Simulation summary

With r2SCAN on r2SCAN+rVV10 geometries, we obtain for an unsupported (001) nanosheet comprising 6 cationic layers of orthorhombic Pca21-HfO2 (polar axis c, with 2 × (O added as a peroxide) on each face per 26 Å² cell, faces named by its polarization as cut) (remark: not checked against measurements; the film left that phase as it relaxed, and what it became depends on the search) a surface excess energy per unit area relative to the parent crystal and gaseous O2 at 0 K, averaged over both sides of 2.018 J/m^2, an E_rel w.r.t. monoclinic P21/c bulk and O2(g) at 0 K of 611.7 meV per cation and a vacuum level step across the film (positive-polarization side minus negative-polarization side) of 0.00 eV.
With LDA on r2SCAN+rVV10 geometries, we obtain for an unsupported (101) nanosheet comprising 8 cationic layers of orthorhombic Pca21-ZrO2 (bulk P along [001], H2O surface density of 1 per 37 Å² on each of the two faces) (remark: not checked against measurements; includes the effect of the field from its faces' net charge; it may have no barrier to the lower form; only metastable) a surface excess energy per unit area relative to the parent crystal and gaseous H2O at 0 K, averaged over both sides of 1.099 J/m^2 and an E_rel w.r.t. monoclinic P21/c bulk and H2O(g) at 0 K of 358.0 meV per cation.